Calculated properties

CsPCl6 (space group F-43m) by RS-DDH → calculated bandgap 5.51 eV
CaCu2O3 (calcium copper oxide) (space group Pmmn), +0.5% biaxial strain in the (001) plane by r2SCAN → maximum distance from O to its first-shell neighbors 2.050 Å, relative change in the (001) interplanar spacing -0.580 %
TaFeSb (tantalum iron antimonide) (space group P63mc) by PBEsol → atomic volume 16.5 Å³ per atom
YAuO2 (yttrium gold oxide) (space group P63/mmc) by CHGNet 0.3.0+D3(BJ) (machine-learned potential) → atomic volume 16.4 Å³ per atom